Calculated properties

Compound, System, Method, Remark, "Binding energy of the Rh 3d5/2 photoemission line (zero at the Fermi level, calibrated using one measured line) [eV]", Rh 3d5/2 binding energy shift relative to the substrate peak [eV]
clean (111) surface of rhodium, "surface Rh atom (bonded to 9 Rh, and to Ga of the adsorbate; level with the adsorbate-free surface's top heavy atom; one of 2 alike) beside reacted GaCl3 (split into ClGa (on Rh) and 2 × Cl (on Rh)), adsorbed at an areal density of 1.01/nm²", RPBE ΔSCF on r2SCAN+rVV10 geometries, "its lab check passed, but had no case like this; other products may be lower", 306.78, -0.44